Task: estimate the rev-vdW-DF2 result for the reaction C2H6* → 2 CH3* on Sc/Si-terminated ScSi(010) (axes c < a < b) (remark: this method missed its lab check).
Answer: activation energy from the adsorbed reactant 2.14 eV and transition-state level on the energy profile, with the gas-phase reactant as zero 1.77 eV